Computed values

monoclinic Ag5ZnGa4 (C2/m) was studied in r²SCAN, where its minimum zinc–gallium bond distance d_min equals 2.62 angstrom and its minimum silver–gallium bond distance d_min equals 2.64 angstrom.

Within r²SCAN, triclinic PbPd2Pa2S6 (P-1) is found to have a minimum palladium–sulfur bond distance d_min of 2.43 angstrom, a minimum protactinium–sulfur bond distance d_min of 2.67 angstrom and a minimum lead–sulfur bond distance d_min of 2.98 angstrom.

Within r²SCAN, monoclinic BaYb2Mo4O16 (C2/c) is found to have a minimum molybdenum–oxygen bond distance d_min of 1.71 angstrom, a minimum ytterbium–oxygen bond distance d_min of 2.26 angstrom and a minimum barium–oxygen bond distance d_min of 2.65 angstrom.

orthorhombic Ti2ZnGa3 (Cmmm) was studied in r²SCAN, where its smallest gallium–gallium separation d_min equals 2.66 angstrom, its minimum titanium–gallium bond distance d_min equals 2.69 angstrom and its minimum zinc–gallium bond distance d_min equals 2.74 angstrom.

tetragonal LaIrPH (P4/nmm) was studied in r²SCAN, where its minimum iridium–phosphorus bond distance d_min equals 2.39 angstrom and its minimum lanthanum–hydrogen bond distance d_min equals 2.49 angstrom.

Within r2SCAN+rVV10, trigonal CsPbPuI6 (P312) is found to have a minimum plutonium–iodine bond distance d_min of 3.11 angstrom, a minimum lead–iodine bond distance d_min of 3.22 angstrom and a minimum cesium–iodine bond distance d_min of 3.76 angstrom.

Within r²SCAN, tetragonal MgZr2Ni (P4mm) is found to have a minimum zirconium–nickel bond distance d_min of 2.69 angstrom, a minimum magnesium–nickel bond distance d_min of 2.76 angstrom and a smallest zirconium–zirconium separation d_min of 3.13 angstrom.

Within r²SCAN, hexagonal Zr3RuGa3Ge2 (P-62m) is found to have a minimum ruthenium–gallium bond distance d_min of 2.57 angstrom, a minimum gallium–germanium bond distance d_min of 2.61 angstrom and a minimum zirconium–ruthenium bond distance d_min of 2.75 angstrom.

Within r2SCAN+rVV10, triclinic C18H10Cl8CuF4N2S2 (P-1) is found to have a minimum nitrogen–copper bond distance d_min of 1.98 angstrom and a minimum copper–chlorine bond distance d_min of 2.27 angstrom.

Within r²SCAN, orthorhombic Ba6Mg5Ag (Cmmm) is found to have a minimum barium–silver bond distance d_min of 3.61 angstrom and a minimum barium–magnesium bond distance d_min of 3.64 angstrom.

monoclinic Hf2Zr4In3C3 (C2/c) was studied in r²SCAN, where its minimum hafnium–carbon bond distance d_min equals 2.26 angstrom, its minimum zirconium–carbon bond distance d_min equals 2.30 angstrom and its minimum hafnium–indium bond distance d_min equals 3.16 angstrom.

Within r2SCAN+rVV10, KCeInSe3 (P21/m) is found to have a minimum indium–selenium bond distance d_min of 2.70 angstrom, a minimum cerium–selenium bond distance d_min of 2.89 angstrom and a minimum potassium–selenium bond distance d_min of 3.25 angstrom.

tetragonal Pd8In2S (P4/mmm) was studied in r²SCAN, where its minimum palladium–sulfur bond distance d_min equals 2.46 angstrom and its minimum palladium–indium bond distance d_min equals 2.81 angstrom.

tetragonal PdCuGa2 (P4/mmm) was studied in r²SCAN, where its minimum copper–gallium bond distance d_min equals 2.60 angstrom and its minimum palladium–gallium bond distance d_min equals 2.66 angstrom.

Within r²SCAN, monoclinic Cu2Au5Zn5 (C2/m) is found to have a minimum copper–zinc bond distance d_min of 2.52 angstrom, a minimum copper–gold bond distance d_min of 2.68 angstrom and a minimum gold–zinc bond distance d_min of 2.69 angstrom.

orthorhombic NiRhSn2 (Pmc21) was studied in r²SCAN, where its minimum nickel–tin bond distance d_min equals 2.54 angstrom and its minimum rhodium–tin bond distance d_min equals 2.62 angstrom.